Calculated properties

Y5RhPd4 (P4/mmm), (110) surface, 9.8 Å film by DFT (PBEsol) => DOS within ~0.2 eV of EF 0.625 states/eV per atom
rhombohedral AgCu3 (R-3m, no. 166) by AM05 => DOS within ~0.2 eV of EF 0.284 states/eV per atom
trigonal RuCu2Al6(0001) surface (P-3m1, no. 164), slab thickness = 10.2 Å by optB88-vdW => DOS within ~0.2 eV of EF 0.468 states/eV per atom
monoclinic Pd7Au3 (C2/m, no. 12) by DFT (r2SCAN) => DOS within ~0.2 eV of EF 1.185 states/eV per atom
trigonal Zn2InSb2(11-20) surface (P-3m1, no. 164), slab thickness = 6.5 Å by DFT (PBEsol) => DOS within ~0.2 eV of EF 0.374 states/eV per atom
tetragonal ordered TaW0.5Mo0.5(110) surface (P4/mmm, no. 123), slab thickness = 9.1 Å by WC => DOS within ~0.2 eV of EF 0.871 states/eV per atom
trigonal Ru2IrO6 (P-3m1, no. 164) by DFT (LDA) => DOS within ~0.2 eV of EF 0.361 states/eV per atom
orthorhombic Ti5NbZn6(001) surface (Immm, no. 71), slab thickness = 11.9 Å by DFT (r2SCAN) => DOS within ~0.2 eV of EF 0.635 states/eV per atom, degree of spin polarisation around EF -3.05 %, maximum spin magnetic moment on a single atom 1.327 μ_B
CaAg2Zn2 (I4/mmm), (100) surface, 8.3 Å film by hybrid DFT (HSE06) (remark: doubtful) => DOS within ~0.2 eV of EF 0.404 states/eV per atom
monoclinic Ba6NO3F2(010) surface (C2/m, no. 12), slab thickness = 11.7 Å by DFT (PBEsol) => DOS within ~0.2 eV of EF 0.301 states/eV per atom
Ag2SnSe3, thin film exposing the (010) face, ~13 Å thick ({110} of the parent cubic lattice) by BEEF-vdW => DOS within ~0.2 eV of EF 0.068 states/eV per atom
orthorhombic ordered W0.5Mo0.5Ge2(010) surface (Cmmm, no. 65), slab thickness = 4.1 Å by DFT (PBEsol) => DOS within ~0.2 eV of EF 1.190 states/eV per atom
Zr3Ti2Zn, thin film exposing the (110) face, slab thickness of about 9 Å by DFT (PBEsol) => DOS within ~0.2 eV of EF 1.470 states/eV per atom
monoclinic Sn5Se6(010) surface (C2/m, no. 12), slab thickness = 18.4 Å by DFT (PBEsol) => DOS within ~0.2 eV of EF 0.262 states/eV per atom
hexagonal Mg3La3PdAu2(10-10) surface (P-62m, no. 189), slab thickness = 6.7 Å by r²SCAN+SOC => DOS within ~0.2 eV of EF 0.793 states/eV per atom
Ag6Al, thin film exposing the (101) face, ~9 Å thick ({771} of the parent cubic lattice) by HISS (remark: doubtful) => DOS within ~0.2 eV of EF 0.252 states/eV per atom
tetragonal LuCo2Ge2(100) surface (I4/mmm, no. 139), slab thickness = 7.7 Å by hybrid DFT (HSE06) => DOS within ~0.2 eV of EF 0.445 states/eV per atom
Cu2Al3 (P-3m1), (11-20) surface, 6.1 Å film by DFT (PBEsol) (remark: doubtful) => DOS within ~0.2 eV of EF 0.250 states/eV per atom
trigonal CoCuSn2 (P-3m1, no. 164) by DFT (r2SCAN) => DOS within ~0.2 eV of EF 0.587 states/eV per atom, Fermi velocity averaged over the Fermi surface 6.068 10⁵ m/s
tetragonal FePd2Zn(110) surface (P4/mmm, no. 123), slab thickness = 3.9 Å by DFT (PBEsol) => DOS within ~0.2 eV of EF 0.829 states/eV per atom, degree of spin polarisation around EF -61.45 %, maximum spin magnetic moment on a single atom 3.084 μ_B
tetragonal Hf2ZrNbN4(100) surface (I-4m2, no. 119), slab thickness = 9.0 Å by HSEsol => DOS within ~0.2 eV of EF 0.238 states/eV per atom
TaNb3Mo (P-1) by hybrid DFT (HSE06) => DOS within ~0.2 eV of EF 0.933 states/eV per atom
orthorhombic Pd2In(100) surface (Pnma, no. 62), slab thickness = 5.6 Å by DFT (r2SCAN) (remark: doubtful) => DOS within ~0.2 eV of EF 0.531 states/eV per atom
monoclinic CsVSe2(001) surface (C2/c, no. 15), slab thickness = 10.6 Å by vdW-DF-cx => DOS within ~0.2 eV of EF 0.655 states/eV per atom, degree of spin polarisation around EF 50.20 %, maximum spin magnetic moment on a single atom 2.224 μ_B
tetragonal AgAl3(100) surface (P4/nmm, no. 129), slab thickness = 8.6 Å by DFT (r2SCAN) => DOS within ~0.2 eV of EF 0.362 states/eV per atom
trigonal La2Au6Al (P-3m1, no. 164) by r²SCAN+SOC => DOS within ~0.2 eV of EF 0.417 states/eV per atom
Sc2NiAs, (010) film, about 9 Å thick (on the ordered crystal's own axes), with Au for the outermost Ni by DFT (PBEsol) => DOS within ~0.2 eV of EF 0.629 states/eV per atom, degree of spin polarisation around EF 10.28 %, maximum spin magnetic moment on a single atom 0.225 μ_B
orthorhombic Pt6Cu5Sb(001) surface (Immm, no. 71), slab thickness = 5.9 Å by DFT (r2SCAN) => DOS within ~0.2 eV of EF 0.619 states/eV per atom
tetragonal ZrCoGe(100) surface (P4/nmm, no. 129), slab thickness = 3.8 Å by DFT (r2SCAN) => DOS within ~0.2 eV of EF 0.800 states/eV per atom
Ti2GaC (R-3m), (11-20) surface, 6.1 Å film by DFT (LDA) => DOS within ~0.2 eV of EF 0.846 states/eV per atom
tetragonal Pt4In(100) surface (I4/m, no. 87), slab thickness = 9.4 Å by HISS => DOS within ~0.2 eV of EF 0.419 states/eV per atom
CaLa2Ni4Ga2 (C2/m), (010) surface, 4.1 Å film by hybrid DFT (HSE06) => DOS within ~0.2 eV of EF 0.493 states/eV per atom